Task: estimate the harmonic transition-state theory on r²SCAN+rVV10//rev-vdW-DF2 result for the reaction cyclo[CH2CH2CH2CHCH]* → cyclo[CH2CH2CHCHCH]* + H* on N-terminated ε-TaN(10-11) (remark: the same calculation in rev-vdW-DF2 missed its lab check on barriers).
Answer: log10 of the forward rate constant in s⁻¹ (200 °C) 6.5, log10 of the forward rate constant in s⁻¹ (300 °C) 7.6, log10 of the forward rate constant in s⁻¹ (400 °C) 8.5, log10 of the backward rate constant in s⁻¹ (300 °C, per site at unit coverages) 1.5 and log10 of the reaction probability per collision from the gas (300 °C) 0.0

Q: What does harmonic transition-state theory on rev-vdW-DF2 give for CH2NH* → CHNH* + H* on the Si-terminated tetragonal WSi2(112) surface (remark: this method missed its lab check on barriers)?
A: The log10 of the forward rate constant in s⁻¹ (200 °C) is 2.3, the log10 of the forward rate constant in s⁻¹ (300 °C) is 4.2, the log10 of the forward rate constant in s⁻¹ (400 °C) is 5.5, the log10 of the backward rate constant in s⁻¹ (300 °C, per site at unit coverages) is 5.1 and the log10 of the reaction probability per collision from the gas (300 °C) is 0.0.

Task: estimate the harmonic transition-state theory on rev-vdW-DF2 result for the reaction CHCHCHC* + O* → CCHCHC* + OH* on Ru(10-11) (remark: this method missed its lab check on barriers).
Answer: log10 of the forward rate constant in s⁻¹ (200 °C, per site at unit coverages) -0.7, log10 of the forward rate constant in s⁻¹ (300 °C, per site at unit coverages) 1.8, log10 of the forward rate constant in s⁻¹ (400 °C, per site at unit coverages) 3.5 and log10 of the backward rate constant in s⁻¹ (300 °C, per site at unit coverages) 2.9

Q: What does harmonic transition-state theory on rev-vdW-DF2 give for HN(CH3)2* → N(CH3)2* + H* on Al/Rh-terminated RhAl(110) (remark: this method missed its lab check on barriers)?
A: The log10 of the forward rate constant in s⁻¹ (200 °C) is 4.8, the log10 of the forward rate constant in s⁻¹ (300 °C) is 6.3, the log10 of the forward rate constant in s⁻¹ (400 °C) is 7.3, the log10 of the backward rate constant in s⁻¹ (300 °C, per site at unit coverages) is 5.9 and the log10 of the reaction probability per collision from the gas (300 °C) is -1.5.

Task: estimate the harmonic transition-state theory on optB88-vdW//rev-vdW-DF2 result for the surface reaction Al(CH3CH(CH3)O)I2(ads) → AlI2(ads) + CH3CH(CH3)O(ads) on the Al termination of Al3Ti(110) (remark: the same calculation in rev-vdW-DF2 missed its lab check on barriers).
Answer: log10 of the forward rate constant in s⁻¹ (200 °C) 4.3, log10 of the forward rate constant in s⁻¹ (300 °C) 5.8, log10 of the forward rate constant in s⁻¹ (400 °C) 6.8, log10 of the backward rate constant in s⁻¹ (300 °C, per site at unit coverages) 9.3 and log10 of the reaction probability per collision from the gas (300 °C) 0.0

Q: What does harmonic transition-state theory on optB88-vdW//rev-vdW-DF2 give for the reaction CH2CHC(a) → CHCHC(a) + H(a) on PtSi(011), Si termination, b < a < c axis convention (remark: the same calculation in rev-vdW-DF2 missed its lab check on barriers)?
A: The log10 of the forward rate constant in s⁻¹ (200 °C) is -1.8, the log10 of the forward rate constant in s⁻¹ (300 °C) is 0.8, the log10 of the forward rate constant in s⁻¹ (400 °C) is 2.6 and the log10 of the backward rate constant in s⁻¹ (300 °C, per site at unit coverages) is 4.1.

Task: estimate the harmonic transition-state theory on r²SCAN+rVV10//rev-vdW-DF2 result for the reaction Ru(acac)3* → Ru(CH3C(O)CC(CH3)O)(acac)2* + H* on Ru/Si-terminated CsCl-type RuSi(110) (acac: acetylacetonate) (remark: the same calculation in rev-vdW-DF2 missed its lab check on barriers; the barrier may be too low, as DFT didn't follow the whole path).
Answer: log10 of the forward rate constant in s⁻¹ (200 °C) 5.4, log10 of the forward rate constant in s⁻¹ (300 °C) 6.9, log10 of the forward rate constant in s⁻¹ (400 °C) 8.0, log10 of the backward rate constant in s⁻¹ (300 °C, per site at unit coverages) -6.6 and log10 of the reaction probability per collision from the gas (300 °C) -4.1

Q: What does harmonic transition-state theory on RPBE//rev-vdW-DF2 give for the reaction CHCHC* → CHC* + CH* on Rh(211)?
A: The log10 of the forward rate constant in s⁻¹ (200 °C) is 0.3, the log10 of the forward rate constant in s⁻¹ (300 °C) is 2.5, the log10 of the forward rate constant in s⁻¹ (400 °C) is 4.1 and the log10 of the backward rate constant in s⁻¹ (300 °C, per site at unit coverages) is -0.4.

Task: estimate the harmonic transition-state theory on rev-vdW-DF2 result for the reaction C2H5* → C2H4* + H* on Al-terminated RuAl(100) (remark: this method missed its lab check on barriers).
Answer: log10 of the forward rate constant in s⁻¹ (200 °C) 1.1, log10 of the forward rate constant in s⁻¹ (300 °C) 3.2, log10 of the forward rate constant in s⁻¹ (400 °C) 4.7 and log10 of the backward rate constant in s⁻¹ (300 °C, per site at unit coverages) 6.9

Q: What does harmonic transition-state theory on optB88-vdW//rev-vdW-DF2 give for the reaction CH3NH2* → CH3* + NH2* on Co/Si-terminated CoSi(100) (remark: the same calculation in rev-vdW-DF2 missed its lab check on barriers; only an estimate, as no saddle converged)?
A: The log10 of the forward rate constant in s⁻¹ (200 °C) is -4.8, the log10 of the forward rate constant in s⁻¹ (300 °C) is -1.8, the log10 of the forward rate constant in s⁻¹ (400 °C) is 0.4, the log10 of the backward rate constant in s⁻¹ (300 °C, per site at unit coverages) is -5.3 and the log10 of the reaction probability per collision from the gas (300 °C) is -6.6.

Task: estimate the harmonic transition-state theory on RPBE//rev-vdW-DF2 result for conversion of the ring species cyclo[CH2CH2CH2CHCH]* to cyclo[CH2CH2CHCHCH]* with release of H* onto Al/Co-terminated CoAl(110).
Answer: log10 of the forward rate constant in s⁻¹ (200 °C) 7.8, log10 of the forward rate constant in s⁻¹ (300 °C) 8.8, log10 of the forward rate constant in s⁻¹ (400 °C) 9.5, log10 of the backward rate constant in s⁻¹ (300 °C, per site at unit coverages) 6.9 and log10 of the reaction probability per collision from the gas (300 °C) -7.5

Task: estimate the harmonic transition-state theory on rev-vdW-DF2 result for the reaction CNH(a) → CN(a) + H(a) on IrSi(011), Si termination, b < a < c axis convention (remark: this method missed its lab check on barriers).
Answer: log10 of the forward rate constant in s⁻¹ (200 °C) 1.7, log10 of the forward rate constant in s⁻¹ (300 °C) 3.7, log10 of the forward rate constant in s⁻¹ (400 °C) 5.1 and log10 of the backward rate constant in s⁻¹ (300 °C, per site at unit coverages) 5.1